DFT results

hexagonal Y3Ag3Ge2Si (No. 189) by r²SCAN -> D(EF) 0.10 per eV per atom
Y2Au4Ga5 (Fmmm) by r²SCAN -> D(EF) 0.30 per eV per atom
tetragonal YScP2 (No. 123) by r²SCAN -> D(EF) 0.089 per eV per atom
TiMo2Se4S2 (P3m1) by r2SCAN+rVV10 -> D(EF) 0.19 per eV per atom
orthorhombic TiNb4B6 (No. 65) by r²SCAN -> D(EF) 0.20 per eV per atom
cubic MgHfRhPd (No. 216) by r²SCAN -> D(EF) 0.51 per eV per atom
trigonal Ba3Sr2Ca2In4 (No. 164) by r²SCAN -> D(EF) 0.39 per eV per atom
triclinic Mn2Al3 (No. 2) by r²SCAN -> D(EF) 0.42 per eV per atom
orthorhombic LaMg5Pd2 (No. 71) by r²SCAN -> D(EF) 0.57 per eV per atom
Sc4GeN3 (P63/mmc) by r²SCAN -> D(EF) 0.14 per eV per atom
orthorhombic Na2HgPb (No. 63) by r²SCAN -> D(EF) 0.22 per eV per atom
La3Y2ScTe6 (C2/m) by r2SCAN+rVV10 -> D(EF) 0.66 per eV per atom
TiTaNb14 (Cmmm) by r²SCAN -> D(EF) 1.42 per eV per atom
Sc5IrGa2 (I4/mcm) by r²SCAN -> D(EF) 0.67 per eV per atom
orthorhombic DyNiAl4 (No. 63) by r²SCAN -> D(EF) 0.32 per eV per atom
tetragonal TaPt8 (No. 139) by r²SCAN -> D(EF) 0.86 per eV per atom
monoclinic Ca3Cu3Ag (No. 12) by r²SCAN -> D(EF) 0.48 per eV per atom
monoclinic Sr2Ag3Al (No. 8) by r²SCAN -> D(EF) 0.61 per eV per atom
hexagonal Ag3Zn4 (No. 176) by r²SCAN -> D(EF) 0.26 per eV per atom
hexagonal LaMgZn2 (No. 194) by r²SCAN -> D(EF) 0.37 per eV per atom
tetragonal Ta5GaGe2 (No. 140) by r²SCAN -> D(EF) 0.63 per eV per atom
tetragonal ordered RhIn0.5Ga0.5 (No. 123) by r²SCAN -> D(EF) 0.30 per eV per atom
cubic TaFe4Cu (No. 216) by r²SCAN -> D(EF) 1.17 per eV per atom
monoclinic La4Co3O10 (No. 14) by r2SCAN+U -> D(EF) 0.070 per eV per atom